Calculated properties

According to RPBE, the •Ga≡N3 defect near the interface of SiO2 on polar-face Al0.25Ga0.75N (0.6 Å into the Al0.25Ga0.75N from interface 1, the metal face, (0001), of Al0.25Ga0.75N against SiO2, total charge 0, reaction: among the atoms of Ga-Cl + H2O, a step that breaks Al-Cl and forms Al-O) (remark: one path at one site in one model; a more direct path may be much lower; may include a change elsewhere in the stack; not checked against measurements) has a reverse barrier of 1.70 eV.
According to PBEsol ΔSCF on r2SCAN+rVV10 geometries, a Zr atom (in C9H17N2Zr; bonded to 2 N and 5 C, and to 3 O of the surface) of the adsorbed product of the step O-H* + ZrCp(NMe2)3 → O-Zr(C5H5)(NMe2)2* + HNMe2 on hydroxylated β-Ga2O3(010) at a terminal OH coverage of 5.8 nm⁻² and a bridging OH coverage of 5.8 nm⁻² (coverage 0.73 per nm²) (remark: its lab check passed, but had no case like this; its calibration, in a metal, may not carry over; the product may have lower forms; less sure for a transition metal in a compound) has a core-level Zr 3d5/2 binding energy (from the vacuum level of the adsorbate-free surface, calibrated to one measured line) of 185.83 eV.
According to HSE06//r2SCAN+rVV10, the removal of one surface atom as NH3(g) on a-Si2N2O bearing 1.7 NH2, 3.4 OH and 3.4 NH nm⁻², after adsorption of 5.1 HCl nm⁻² (1.18 nm² cell) (remark: not checked against measurements; a rebuilt layer, which a real surface needn't reach; an upper bound; one patch of a glass that a learned potential made; the starting surface has a lower form) has a removal energy (at the easiest site found, with any ligands taken from the surface) of 1.63 eV.
At the r2SCAN+rVV10 level, an antiparallel bilayer of GaSe-type AlSe on GaSe in AbbA AccA stacking (sites lettered from the bottom, anions in capitals, strained to a common lattice) (remark: not checked against measurements) shows an energy relative to AbbA BaaB stacking of 62.78 meV per unit cell, an interlayer spacing between the facing atomic planes of 3.966 Å and an electrostatic potential step (vacuum above minus below) of 11.3 mV.
At the transition-state theory on rev-vdW-DF2 with r2SCAN+rVV10's prefactor level, one Ru adatom on graphene stretched biaxially by 1.5% (remark: the same calculation in r2SCAN+rVV10 missed its lab check on barriers) shows a rate per path of hopping in the easiest direction (25 °C) of 51 s⁻¹, a rate per path of hopping in the easiest direction (100 °C) of 9700 s⁻¹, a rate per path of hopping in the easiest direction (250 °C) of 3.9e+06 s⁻¹ and a rate per path of hopping in the easiest direction (400 °C) of 1.1e+08 s⁻¹.
According to PBEsol (partly with r2SCAN force constants) + T-matrix, Al on In's site in ZnInGaO4 [R3m] (ordered model, neutral) (remark: not checked against measurements; the real, disordered material conducts heat much less well) has a lowest resonant phonon-scattering frequency (sharp or broad, from the scattering phase shifts) of 4.0 THz.
At the HSE06 on r2SCAN+rVV10 geometries level, polar orthorhombic (Pca21) Hf0.75Zr0.25O2 with Ba on 6.25% of the cation sites and compensating vacancies on 3.12% of the O sites (stress-free, one quasi-random Hf23Zr7Ba2O62 cell, lowest unconstrained path found for polarization reversal in 32 formula units) shows a calculated band gap (at the transition state) of 5.4 eV.
According to r2SCAN on HSE06 geometries, the (Ca_Hf–N_O) defect complex in baddeleyite-type HfO2 (charge +1, spin 1, on the O site with 3 Hf at a mean 2.08 Å, about C1 symmetry, nucleus: Hf with 6 O at 2.04 to 2.20 Å and 1 N at 2.30 Å, 2.3 Å from the atom with the most spin) (remark: the isotropic part lacks core polarization) has an isotropic ¹⁷⁷Hf hyperfine coupling a of 9.83 MHz and an axial ¹⁷⁷Hf hyperfine coupling b (A∥ = a + 2b) of 3.34 MHz.
According to r2SCAN+rVV10, AlN(10-10), with one NH2 on each top Al and one H on each top N, after replacing 6.5 NH2 per nm² by Br (0.93 nm² cell) (remark: from a provisional projection) has a mean ICOHP of the intact back bonds to N before the modification (surface Al bonded to 1 Br of the added atoms) of -5.41 eV and a mean ICOHP of the intact back bonds to N after the modification (surface Al bonded to 1 Br of the added atoms) of -5.31 eV.
According to TASK, oxygen vacancy near the a-Y2O3/a-SiO2 interface (4.3 Å into the amorphous SiO2 from interface 1, at a site bonded to 2 Si) (remark: one site in one model; a metastable level in HSE06; the same calculation in HSE06 missed its lab check) has a transition level above valence band of amorphous Y2O3 (+1/0) of 0.42 eV.
According to DD-RSH-CAM, a N_S center in galena (PbS) [Fm-3m] has a distance from the N atom to its nearest neighbour, Pb (charge -1) of 2.28 Å and a displacement of the N atom from the lattice site (charge -1) of 0.54 Å.
According to HSE06 hybrid DFT, rhenium at the tin position in tetragonal rutile tin dioxide (charge +2, spin 1/2, about D2h symmetry, nucleus: Sn with 6 O at 2.04 to 2.14 Å, 3.22 Å from the atom with the most spin, mean of 2 alike) (remark: the isotropic part lacks core polarization) has an isotropic ¹¹⁹Sn hyperfine coupling a of -874 MHz and an axial ¹¹⁹Sn hyperfine coupling b (A∥ = a + 2b) of -22.3 MHz.
According to r2SCAN + transition-state theory with a kT/h prefactor, a Si dangling bond (backed by two Si and one O) near the interface of HfO2 on Si(001) (0.4 Å into the Si from interface 1, the upper (001) face of Si against HfO2, total charge 0, reaction: Si-H → bare Si + H in a nearby bond) (remark: one path at one site in one model; the same calculation in HSE06 missed its lab check) has a log10 of the zero-point-corrected forward rate per second (at 125 °C) of -21.0 and a log10 of the zero-point-corrected forward rate per second (at 400 °C) of -6.9.
At the r2SCAN+rVV10 level, initially bare Rh(111), after adsorbing 8.0 O per nm² (0.75 nm² cell) (remark: r2SCAN+rVV10's magnetism here may be an artefact) shows a mean Bader charge before the modification (surface Rh bonded to 1 O of the added atoms) of -0.05 e, a mean Bader charge after the modification (surface Rh bonded to 1 O of the added atoms) of 0.27 e, a mean length of the intact back bonds to Rh before the modification (surface Rh bonded to 1 O of the added atoms) of 2.668 Å and a mean length of the intact back bonds to Rh after the modification (surface Rh bonded to 1 O of the added atoms) of 2.676 Å.
At the r2SCAN ΔSCF on HSE06 geometries level, an O atom (bonded to 1 H at 1.01 Å, 2 In at 2.12 to 2.19 Å and 1 W at 2.37 Å; bonded to the added H and W; 6.0 Å into the amorphous InGaZnO4 from the other interface) at W on Ga's site with added H (charge +3; spin moment 1 μB; 6.8 Å into the amorphous InGaZnO4 from the interface) in a stack of amorphous InGaZnO4 with an amorphous SiO2 overlayer (remark: atoms' shifts narrowly missed their lab check; one small model of the interface; the mean of any spin-split line; includes a wider rearrangement of the stack; an unsure alignment) shows a core-level O 1s binding-energy shift (relative to the mean line inside the amorphous InGaZnO4 without the defect) of 1.84 eV.
At the rev-vdW-DF2 on r2SCAN+rVV10 geometries level, the reaction Zr-O + NH3 → Zr-NH2 + H-O of one molecule with one Zr-O bond in a-ZrSiO4 (at one 1.99 Å bond picked as typical, with the attacked Zr bonded to 6 O, and the leaving O to 3 Zr at angles of 107° and 119° to the bond) (remark: the same calculation in r2SCAN+rVV10 missed its lab check on reaction energies; a learned potential made the glass; other bonds change too; the search is unsure in glasses with a metal; the attacked bond doesn't fully break) shows a reaction energy (from the free gas and the empty glass, negative if favourable) of 1.25 eV.
At the binary-encounter-Bethe (BEB) theory on G0W0 levels//ωB97X-D3(BJ) level, gaseous ZrCl3(NSi2H6) (name: trichloro(disilylamido)zirconium) (remark: not checked against measurements) shows an electron-impact ionization rate coefficient (Maxwellian electrons, kT = 2 eV) of 4.4e-16 m³/s, an electron-impact ionization rate coefficient (Maxwellian electrons, kT = 3 eV) of 4.4e-15 m³/s, an electron-impact ionization rate coefficient (Maxwellian electrons, kT = 5 eV) of 3.3e-14 m³/s and an electron-impact ionization rate coefficient (Maxwellian electrons, kT = 10 eV) of 1.8e-13 m³/s.
According to r2SCAN meta-GGA, an Au_i center in ordered Ga0.125Al0.875N [Cm] (an ordered alloy) has a distance from the Au atom to its nearest neighbour, N (charge +1) of 1.96 Å, a distance from the Au atom to its nearest neighbour, N (charge 0) of 2.07 Å and a distance from the Au atom to its nearest neighbour, N (charge -1) of 2.14 Å.
At the HSE06 band edges on the r2SCAN+rVV10 line-up level, a shorted capacitor of tetragonal (P4mm) PbZr0.5Ti0.5O3 (001) between Rh(001) electrodes (16 cation planes thick, ending in (Zr,Ti)O2 below and PbO above, ordered alloy, fcc Rh strained to fit the film, single domain, polarized toward the top interface) (remark: this method missed its lab check; the electrode is strained by up to 6.0%) shows an electron barrier (interface that the polarization points away from) of 1.79 eV, an electron barrier (interface that the polarization points toward) of 1.53 eV, a hole barrier (interface that the polarization points away from) of 1.74 eV and a hole barrier (interface that the polarization points toward) of 2.01 eV.
At the r2SCAN+rVV10 level, a C atom (bonded to 3 H and B; one of 3 alike) of intact adsorbed BMe3 on (OH + H)/Si(100)-(2×1) (one pair per dimer, all OH on one side of the row) (coverage 0.85 per nm²) (remark: the surface is metastable, as it has a lower form) shows a shortest bond length C-H of 1.09 Å, a longest bond length C-H of 1.10 Å, a bond length C-B of 1.61 Å and a height above the adsorbate-free surface's top heavy atom of 1.0 Å.
According to HSE06 on r2SCAN geometries, V_Al at the As core of the 90° Shockley partial dislocation in aluminum arsenide (AlAs) [F-43m] (Burgers vector 1/6⟨112⟩, line along ⟨110⟩, glide plane (111), core structure: glide set, with the double-period reconstruction, one defect per 16.1 Å of line) (remark: the same calculation in r2SCAN missed its lab check in Si; includes the potential of a charged line, which depends on the cell) has a binding energy to the dislocation (positive if they attract, Fermi level 0.77 eV above the valence band) of 1.37 eV and a binding energy to the dislocation (positive if they attract, Fermi level 1.45 eV above the valence band) of 2.27 eV.
At the PBE0-D3(BJ)/SMD//B3LYP-D4 level, the aqueous TaO(OH)2-OTaO(OH)2 + F⁻ reaction (Ta–O cleavage, Ta2O5 cluster model) (1 further explicit water, etchant at 1 mol/L, a path on which the metal first binds the new group) (remark: this method missed its lab check; the metal has fewer neighbors than in many solids, so may react far more easily than its film; the metal may hold too few waters; with so few waters the barrier may be far off; ωB97M-V's barriers on metals are below measured ones; forms with a further bridge, which can be much lower, were left out) shows a Gibbs energy barrier at 25 °C (largest rise from the reactants or any minimum reached first) of 43.1 kJ/mol and a log10 of the Eyring rate per bond in s⁻¹ (25 °C, 1 mol/L of etchant) of 5.2.
At the r2SCAN+rVV10 level, polar o-HfO2 with 12.5% of the cations replaced by Ce (clamped to the polar phase's (111) plane at 0% biaxial strain, in its own lowest orientation, one quasi-random Hf28Ce4O64 cell) (remark: not checked against measurements) shows an energy relative to the polar Pca21 film of 0.0 meV per formula unit.
At the r2SCAN+rVV10 with HSE06 band edges level, Ni on Mg's site in Mg3CdTe4 [P-43m] (an ordered alloy, in the growth that favours it most, with chemical potentials relative to the elements of -0.01 eV for Ni and -1.65 eV for Mg) (remark: not checked against measurements) shows a formation energy with Fermi level at valence band top (charge +2) of 0.95 eV, a formation energy with Fermi level at valence band top (charge +1) of 0.55 eV, a formation energy with Fermi level at valence band top (charge 0) of 0.94 eV, a formation energy with Fermi level at valence band top (charge -1) of 2.78 eV, a formation energy with Fermi level at valence band top (charge -2) of 5.93 eV and a formation energy with Fermi level in mid gap of 0.94 eV.
At the r2SCAN on r2SCAN+rVV10 geometries level, a C atom (bonded to H and 2 C) of intact adsorbed hexafluoroacetylacetone (enol) on amorphous Al2O3 with 7.2 F per nm² (coverage 0.90 per nm²) (remark: one small patch, and a learned potential made the glass; the surface is metastable, as it has a lower form; less sure, as electrons probably drifted into a level that the hole pulls down) shows a Bader charge of C (with the core hole, counting its charge) of -1.20 e and an adsorbate's gain of Bader electrons with the core hole (which overstates the charge transfer) of 0.15.
According to r2SCAN with HSE06 band edges, a Fe_i center in ordered Ga0.75Al0.25P [P-43m] (an ordered alloy, in the growth that favours it most, with chemical potentials relative to the elements of -0.09 eV for Fe) (remark: a lower state may be missing; not checked against measurements) has a formation energy with Fermi level at valence band top (charge +2) of 0.83 eV, a formation energy with Fermi level at valence band top (charge +1) of 1.28 eV, a formation energy with Fermi level at valence band top (charge 0) of 2.70 eV, a formation energy with Fermi level at valence band top (charge -1) of 5.14 eV and a formation energy with Fermi level in mid gap of 2.42 eV.
At the LAK on r2SCAN geometries level, an O atom (bonded to 2 In and 2 Zn; 3.05 Å from the defect) at an O vacancy (charge 0; the missing O was bonded to 3 In and 1 Zn; nearest metals In at 1.8 Å, Zn at 2.1 Å, In at 2.3 Å, In at 2.3 Å and Ga at 3.3 Å) in amorphous 2:1:1 indium-gallium-zinc oxide (remark: such values missed their lab check; a learned potential made the glass; the sign means little, as η is near 1) shows a quadrupole coupling C_Q of ¹⁷O of -2.01 MHz.
At the r2SCAN meta-GGA level, an O vacancy filled by one H in amorphous In-Si-Zn oxide, In:Si:Zn atomic ratio 3:1:2 (charge +1, with H bonded to In at 1.91 Å, In at 2.08 Å, and 2.57 Å from the nearest O) (remark: a learned potential made the glass; this method's wavenumbers just missed their lab check) shows a highest harmonic wavenumber of H of 1222 cm-1 and a Bader charge of H of -0.47 e.
According to r2SCAN meta-GGA, GB diffusion of C in the Σ5 (310)[001] symmetric tilt GB of fcc Cu (remark: this method missed its lab check) has a migration barrier of the interstitial C (along [001]) of 0.76 eV and a migration barrier of the interstitial C (along [1-30]) of 1.15 eV.
At the LAK with a full core hole on r2SCAN geometries level, an O atom (neighbours Zn at 1.94 Å (which has 4 O), Zn at 2.04 Å (4 O), In at 2.17 Å (6 O), In at 2.45 Å (4 O); 3.85 Å from the defect) at an O vacancy (charge 0; the missing O was bonded to 1 In and 2 Zn; nearest metals Zn at 1.7 Å, In at 1.8 Å, Zn at 2.3 Å, Zn at 3.4 Å and Zn at 3.5 Å) in indium zinc oxide (amorphous, 1 In per 1 Zn) (remark: such values missed their lab check; a learned potential made the glass; the structure isn't a minimum in HSE06) shows a shift of the onset of the O K-edge absorption (relative to the same atom without the defect) of -0.08 eV and a shift of the centroid of the O K-edge absorption (relative to the same atom without the defect) of 0.06 eV.
At the rev-vdW-DF2//r2SCAN+rVV10 level, the reaction O-H* + SnMe(NMe2)3 → O-Sn(NMe2)3* + CH4 (first ligand exchange) on hydroxylated α-cristobalite SiO2(101) (single silanols, 4.9 OH/nm²) (1.63 nm² cell) (remark: r2SCAN+rVV10 missed its lab check on barriers; a barrierless path may exist) shows an activation barrier (from the adsorbed state) of 1.44 eV, a transition-state energy (relative to the separated reactants) of 0.10 eV and a reverse barrier (from the adsorbed products) of 1.83 eV.
At the HISS level, a-In-Ga-Zn-O (In:Ga:Zn = 5:1:3) containing an Cl_i defect (at a site where it rests at charge -1 as a chloride ion, with Cl bonded to In at 2.75 Å, In at 2.77 Å, In at 2.81 Å, Fermi level at the conduction band minimum, against ½Cl2) (remark: a learned potential made the glass; not checked against measurements; one site in one model; includes a lasting rearrangement of the glass) shows a formation energy (charge -1) of -2.15 eV.